First-principles data

compound, space group, functional, remark, formation energy [eV per atom]
Y3Pt2Hg3, P-62m, TPSS, doubtful: it includes the strain energy of another functional's geometry, -0.8
InGaBi2, I-42d, PET-OMAD-S (machine-learned potential), -, 0.1
Pb2Zn2SSe3, R3m, DFT (r2SCAN), -, -0.6
Ba3Ag2P4, C2/m, hybrid DFT (HSE06), -, -0.8
AgSbTe, Pnma, LAK, doubtful: it includes the strain energy of another functional's geometry, -0.1
InAl5P6, C222, DFT (r2SCAN), -, -0.7
Ag3BrI2, Imm2, DFT (PBEsol), -, -0.4
Zr2MnPt9, P4/mmm, DFT (PBEsol), -, -0.8
RbCoO2, P6_3/mmc, AM05, -, -1.1
Ti3Pt2NiSi3, Cc, DFT (r2SCAN), -, -1.0
LiSmPd2P2, P-3m1, BEEF-vdW, doubtful: it includes the strain energy of another functional's geometry, -0.8
LiAuCl2, R-3m, DFT (r2SCAN), -, -1.2
ZrTi2VC4, C2/m, AM05, doubtful: it includes the strain energy of another functional's geometry, -0.7
Ti2SSeTe2, R3m, optB88-vdW, doubtful: it includes the strain energy of another functional's geometry, -0.9
Ga7N6Sb, R3m, SevenNet-0 (machine-learned potential), -, -0.3
In4GaB2Sb7, Imm2, MACE-MPA-0 (machine-learned potential), -, 0.1